- intermetallic Ni9Hf4Ti5 [P31m]: SCAN (remark: doubtful: it includes the strain energy of another functional's geometry) ΔE_mix vs. P31m NiTi and P31m NiHf -6.116 meV per atom